DFT results

When a Zn atom (with a share of the trapped electrons; neighbours O at 1.88 Å; H at 1.64 Å; nearest metal In at 2.58 Å; 1.64 Å from the defect) at an O vacancy holding one H (charge -1; as H on metal; the missing O was bonded to 1 Ga and 2 Zn; nearest metals Zn at 1.8 Å, Zn at 2.5 Å, Ga at 2.7 Å, Zn at 3.4 Å and Ga at 3.8 Å) in amorphous InGaZnO4 of low density (5.53 g/cm³) is calculated with r2SCAN meta-GGA (remark: such values missed their lab check; a learned potential made the glass; metals trap two of the electrons, and in HSE06 such forms are almost never as stable as charge +1), the C_Q(⁶⁷Zn) is 50.0 MHz and the EFG asymmetry parameter η is 0.13.